According to HSE06, holes in La4Ga2O9 [P21/c] (remark: The holes are so heavy that they may hop rather than move in bands, which the calculation assumes) has a highest power factor over relaxation time (300 K) of 4.5 ×10¹⁰ W/(m K² s), a highest power factor over relaxation time (600 K) of 5.5 ×10¹⁰ W/(m K² s) and a highest power factor over relaxation time (900 K) of 5.5 ×10¹⁰ W/(m K² s).
According to r²SCAN + spin-orbit coupling, negative charge carriers (e⁻) in hexagonal Pm₂O₃ has a highest power factor over relaxation time (300 K) of 7.0 ×10¹⁰ W/(m K² s), a highest power factor over relaxation time (600 K) of 21 ×10¹⁰ W/(m K² s) and a highest power factor over relaxation time (900 K) of 43 ×10¹⁰ W/(m K² s).
At the HSE06 + spin-orbit coupling level, holes in Ag2HgSiSe3S [Cm] shows a highest power factor over relaxation time (300 K) of 9.1 ×10¹⁰ W/(m K² s), a highest power factor over relaxation time (600 K) of 26 ×10¹⁰ W/(m K² s) and a highest power factor over relaxation time (900 K) of 42 ×10¹⁰ W/(m K² s).
According to r²SCAN + spin-orbit coupling, hole transport in Na₂Se₂ [P6₃/mmc] (remark: The undoped crystal's own electrons and holes change the coefficient by 10 μV/K or more up to 10¹⁸ per cm³ at 600 K and up to 10¹⁹ at 900 K, and the second set's often at heavier doping and lower temperature too. Those values, of which some even have their sign reversed, hang on the gap, and on giving electrons and holes the same relaxation time. r2SCAN usually makes a gap too narrow. HSE06 gives these bands a gap of 1.27 eV) has a highest power factor over relaxation time (with a coefficient of at least 100 microvolt per K, 300 K) of 13 ×10¹⁰ W/(m K² s).
According to r²SCAN + spin-orbit coupling, holes in Rh(SO4)F [P-1] (remark: The undoped crystal's own electrons and holes change the coefficient by 10 μV/K or more up to 10¹⁸ per cm³ at 900 K, and the second set's often at heavier doping and lower temperature too. Those values hang on the gap, and on giving electrons and holes the same relaxation time. r2SCAN usually makes a gap too narrow. HSE06 gives these bands a gap of 3.23 eV) has a highest power factor over relaxation time (300 K) of 15 ×10¹⁰ W/(m K² s), a highest power factor over relaxation time (600 K) of 22 ×10¹⁰ W/(m K² s) and a highest power factor over relaxation time (900 K) of 23 ×10¹⁰ W/(m K² s).
At the HSE06 + spin-orbit coupling level, holes in NaLuS2 [R-3m] shows a highest power factor over relaxation time (300 K) of 9.7 ×10¹⁰ W/(m K² s), a highest power factor over relaxation time (600 K) of 30 ×10¹⁰ W/(m K² s) and a highest power factor over relaxation time (900 K) of 52 ×10¹⁰ W/(m K² s).
At the r²SCAN + spin-orbit coupling level, negative charge carriers (e⁻) in BaGeB₂Se₆ [P1] shows a highest power factor over relaxation time (300 K) of 16 ×10¹⁰ W/(m K² s), a highest power factor over relaxation time (600 K) of 22 ×10¹⁰ W/(m K² s) and a highest power factor over relaxation time (900 K) of 21 ×10¹⁰ W/(m K² s).
According to HSE06 + spin-orbit coupling, hole transport in Nb₃TeI₇ [P3m1] has a highest power factor over relaxation time (300 K) of 6.2 ×10¹⁰ W/(m K² s), a highest power factor over relaxation time (600 K) of 9.7 ×10¹⁰ W/(m K² s) and a highest power factor over relaxation time (900 K) of 11 ×10¹⁰ W/(m K² s).
According to HSE06 + spin-orbit coupling, holes in ZrPdGe [Pnma] has a highest power factor over relaxation time (300 K) of 6.7 ×10¹⁰ W/(m K² s), a highest power factor over relaxation time (600 K) of 17 ×10¹⁰ W/(m K² s) and a highest power factor over relaxation time (900 K) of 20 ×10¹⁰ W/(m K² s).
At the HSE06 + spin-orbit coupling level, negative charge carriers (e⁻) in Zr₂Pd₂InSb [I-42d] shows a highest power factor over relaxation time (300 K) of 13 ×10¹⁰ W/(m K² s), a highest power factor over relaxation time (600 K) of 32 ×10¹⁰ W/(m K² s) and a highest power factor over relaxation time (900 K) of 53 ×10¹⁰ W/(m K² s).
At the HSE06 + spin-orbit coupling level, holes in Ag3PS4 [Pmn21] shows a highest power factor over relaxation time (300 K) of 5.0 ×10¹⁰ W/(m K² s), a highest power factor over relaxation time (600 K) of 13 ×10¹⁰ W/(m K² s) and a highest power factor over relaxation time (900 K) of 19 ×10¹⁰ W/(m K² s).
At the HSE06 + spin-orbit coupling level, holes in Ba3ZnON2 [P4/mmm] shows a highest power factor over relaxation time (with a coefficient of at least 100 microvolt per K, 300 K) of 19 ×10¹⁰ W/(m K² s).
At the HSE06 + spin-orbit coupling level, hole transport in scheelite-type HfSiO₄ [I4₁/a] shows a highest power factor over relaxation time (300 K) of 22 ×10¹⁰ W/(m K² s), a highest power factor over relaxation time (600 K) of 44 ×10¹⁰ W/(m K² s) and a highest power factor over relaxation time (900 K) of 52 ×10¹⁰ W/(m K² s).
According to r²SCAN + spin-orbit coupling, holes in Sb2TeSe2 [R-3m] (remark: The undoped crystal's own electrons and holes change the coefficient by 10 μV/K or more up to 10¹⁹ per cm³ at 600 K and up to 10¹⁹ at 900 K, and the second set's often at heavier doping and lower temperature too. Those values hang on the gap, and on giving electrons and holes the same relaxation time. r2SCAN usually makes a gap too narrow. HSE06 gives these bands a gap of 0.50 eV) has a highest power factor over relaxation time (300 K) of 26 ×10¹⁰ W/(m K² s), a highest power factor over relaxation time (600 K) of 51 ×10¹⁰ W/(m K² s) and a highest power factor over relaxation time (900 K) of 76 ×10¹⁰ W/(m K² s).
At the HSE06 + spin-orbit coupling level, hole transport in Cs₂Pt₃S₄ [Fmmm] shows a highest power factor over relaxation time (with a coefficient of at least 100 microvolt per K, 300 K) of 6.8 ×10¹⁰ W/(m K² s).
According to r²SCAN + spin-orbit coupling, electrons in Ga2Te3 [Cc] (remark: The undoped crystal's own electrons and holes change the coefficient by 10 μV/K or more up to 10¹⁸ per cm³ at 900 K, and the second set's often at heavier doping and lower temperature too. Those values hang on the gap, and on giving electrons and holes the same relaxation time. r2SCAN usually makes a gap too narrow. HSE06 gives these bands a gap of 1.15 eV) has a highest power factor over relaxation time (with a coefficient of at least 100 microvolt per K, 300 K) of 9.9 ×10¹⁰ W/(m K² s).